orthorhombic La3Pt3Ni (space group Imm2, no. 44) by PET-OMat-S (machine-learned potential) → atomic volume 23.8 Å^3/atom
CaIrO3-type MgSiO3, titanium at the magnesium position, sublattice concentration 1/10 by DD-r2SCANH (remark: doubtful) → calculated widest band gap in the vicinity of the Fermi level 4.696 eV; vs experiment: undoped MgSiO3 (enstatite, Pbca): band gap = 8.8 eV (300 K, normal-incidence specular reflectance)
monoclinic Cu4Cd2Si2Te3Se5 (space group Cm, no. 8) by r2SCAN+SOC (remark: doubtful: it includes the strain energy of another functional's geometry) → ΔE_mix vs. Aem2 Cu2CdSiTe4 and Aem2 Cu2CdSiSe4 13.18 meV per atom
tetragonal Mo2CoNi (space group P4/mmm, no. 123), neutral vacancy on the molybdenum sublattice, 32-atom supercell, referenced to the pure elements by PET-OMat-S (machine-learned potential) → defect formation energy 2.10 eV
trigonal HfTiSi (space group P31m, no. 157), scandium at the titanium position, sublattice concentration 1/9 by HSE06 → D(E) averaged from about 0.4 eV below to about 0.4 eV above EF 0.450 states/eV per atom
(010) orthorhombic Cu2NiO3 surface (space group Pmmn, no. 59), 18.7 Å thin film by r2SCAN (remark: not the ground state) → net spin moment 0.47 Bohr magnetons per atom
monoclinic CsAlSe2 (space group C2/c, no. 15) by r2SCAN → electron effective mass 0.29 m₀
(100) tetragonal Cu8P surface (space group I4/mmm, no. 139), 11.3 Å thin film by HSE06 (remark: doubtful: it includes the strain energy of another functional's geometry) → specific surface energy 1.32 J m-2
tetragonal Ba2MgZn3Si4 (space group P-4m2, no. 115), gallium at the zinc position (4-fold site), sublattice concentration 1/12 by SG4 → D(E) averaged from about 0.4 eV below to about 0.4 eV above EF 0.244 states/eV per atom
tetragonal TaNb4Ge3 (space group I4/mcm, no. 140) by r2SCAN+D3(BJ) → E_f -0.55 eV atom⁻¹
(11-20) rhombohedral ZnInAsTe surface (space group R3m, no. 160), 10.7 Å thin film by HSEsol+SOC → calculated min. direct gap 1.348 eV
(100) tetragonal NiFe surface (space group P4/nmm, no. 129), 7.3 Å thin film by r2SCAN → D(E) averaged from about 0.2 eV below to about 0.2 eV above EF 0.876 states/eV per atom, degree of spin polarisation around EF -63.03 %, highest spin moment of any atom 3.052 Bohr magnetons
rhombohedral La2GaTe (space group R-3m, no. 166) by r2SCAN → length of lattice vector a 4.379 Å, lattice constant c 23.85 Å, density 5.975 g/cc, average nearest-neighbor distance ⟨dNN⟩ 3.189 Å, shortest interatomic contact 3.161 Å
tetragonal ordered Ta0.8Nb0.2W (space group P4/mmm, no. 123), tin at the niobium position, sublattice concentration 1/4 by r2SCAN → length of lattice vector a 3.232 Å, lattice constant c 16.16 Å, ⟨dNN⟩ (dopant site, 8-fold coordination) 2.844 Å, volume change per atom 0.500 %
Ca9Te2SeC9 (space group P-62m) by PBEsol → νH 0.308, vL (polycrystal) 5.366 km s⁻¹, vt (polycrystal) 2.824 km s⁻¹, Debye temperature from elastic constants 349.4 K
Pt3In4 (space group R-3m), neutral In-on-Pt antisite (next to 6 In and 2 Pt), 28-atom cell, In-rich by PBEsol → defect formation energy -0.29 eV